Simulation summary

formula & space group & method & remark & E$_{form}$ [eV atom⁻¹] \\
\hline
orthorhombic In$_2$B$_2$N$_3$Sb & Imm2, No. 44 & AM05 & doubtful: it includes the strain energy of another functional's geometry & 0.14 \\
orthorhombic BaAg$_2$MnTe$_4$ & I222, No. 23 & HSE & doubtful: it includes the strain energy of another functional's geometry & -0.58 \\
tetragonal YScGa$_2$N$_4$ & I-4m2, No. 119 & r²SCAN & - & -1.05 \\
LaCuSbS & R-3m & GGA-PBEsol & - & -1.01 \\
trigonal Ba$_2$NiLi$_3$Si$_2$ & P3m1, No. 156 & r²SCAN+rVV10 & - & -0.29 \\
In2TeSe & Ima2 & TM & doubtful: it includes the strain energy of another functional's geometry & -0.36 \\
monoclinic PbN3Cl & P21/m, No. 11 & PET-OMAD-S (machine-learned potential) & - & -0.16 \\
tetragonal GeSc$_2$S$_4$ & I-4m2, No. 119 & PET-OMAD-S (machine-learned potential) & - & -1.42 \\
trigonal CsGeBiBr$_6$ & P312, No. 149 & PET-OMAD-S (machine-learned potential) & - & -1.06 \\
orthorhombic Ta$_2$NbW$_5$ & Cmmm, No. 65 & PET-MAD-S 1.6 (machine-learned potential) & - & -0.06 \\
cubic PdNbSe & P2$_1$3, No. 198 & DFT-LDA & doubtful: it includes the strain energy of another functional's geometry & -0.15 \\
monoclinic FeCo$_4$Ni$_8$ & C2/m, No. 12 & BEEF-vdW & doubtful: it includes the strain energy of another functional's geometry & 0.01 \\
monoclinic AgCu$_2$AsSe$_3$S & Cm, No. 8 & MACE-MPA-0 (machine-learned potential) & - & -0.15 \\
rhombohedral Sb$_4$SSe$_3$Te$_2$ & R3m, No. 160 & rev-vdW-DF2 & - & -0.22 \\
TiWInC & P63mc & r²SCAN+rVV10 & - & -0.42 \\
AuPd4 & R-3m & RPA@r²SCAN & - & 0.00 \\